First-principles data

At the PBE level, a (11-20) slab of ordered Cd0.5Zn0.5S (about 8 Å thick (on the ordered crystal's own axes), with Se for the outermost S) shows an electron affinity of 3.8 eV.

At the HSEsol level, a (11-20) slab of ordered Cd0.5Hg0.5Se0.5Te0.5 (R3m) (4.5 Å film) shows an electron affinity of 3.5 eV.

At the PBEsol level, a two-dimensional (2D) nanosheet of SnHfO3 (R-3) (2 layers) shows an electron affinity of 2.5 eV.

At the r2SCAN level, a (11-20) slab of ordered AlP0.5As0.5 (R3m) (11.8 Å film) shows an electron affinity of 4.4 eV.

At the LDA level, a (110) slab of SnPbS2 (P4/mmm) (5.9 Å film) shows an electron affinity of 3.3 eV.

According to PBEsol, the (010) surface of LiLa2TaO6 (P21/c) (8.6 Å film) has an electron affinity of 2.1 eV.

According to PBE, a (11-20) slab of ordered MgS0.5Se0.5 (P3m1) (8.3 Å film) has an electron affinity of 3.3 eV.

According to optB88-vdW, a (010) slab of ordered Sn0.25Si0.75 (Fmm2) (9.6 Å film, hydrogen-capped) has an electron affinity of 3.8 eV.

At the PBE level, a two-dimensional (2D) nanosheet of Bi2Te3 shows an electron affinity of 4.5 eV.

According to r2SCAN, a (11-20) slab of GaAlNP (R3m) (8.6 Å film) has an electron affinity of 4.4 eV.

At the optB88-vdW level, a (100) slab of HfO2 (P42/nmc) (8.9 Å film) shows an electron affinity of 2.2 eV. When HfO2 (phase not stated) is measured, the electron affinity is 2.5 eV.

At the HSE06@PBE level, a (110) slab of zircon-type ZrSiO4 (9.3 Å film) shows an electron affinity of 2.6 eV.

At the PBEsol level, the (010) surface of Al4PAs2Sb (Cm) (10.2 Å film) shows an electron affinity of 4.6 eV.

According to MS2, a (11-20) slab of ordered Ga0.8Al0.2As (Cm) (6.0 Å film) has an electron affinity of 4.9 eV.

According to PBE+D3(BJ), a (110) slab of zinc-blende AlP (5.8 Å film) has an electron affinity of 5.2 eV.

According to PBE+D3(BJ), a two-dimensional (2D) nanosheet of Sn3S4Se2 (C2/m) (2 layers) has an electron affinity of 5.2 eV.